Simulation summary

binary-encounter-Bethe (BEB) theory on G0W0 levels//ωB97X-D3(BJ) run on gaseous XeF4, name: xenon tetrafluoride (remark: not checked against measurements) finished: total electron-impact ionization cross section at 200 eV = 8.09 Å², total electron-impact ionization cross section at 500 eV = 5.27 Å², total electron-impact ionization cross section at 1000 eV = 3.34 Å²
binary-encounter-Bethe (BEB) theory on G0W0 levels//ωB97X-D3(BJ) run on gaseous AlCl(OH)2, name: chlorodihydroxoaluminium (remark: not checked against measurements) finished: total electron-impact ionization cross section at 200 eV = 7.71 Å², total electron-impact ionization cross section at 500 eV = 4.61 Å², total electron-impact ionization cross section at 1000 eV = 2.81 Å²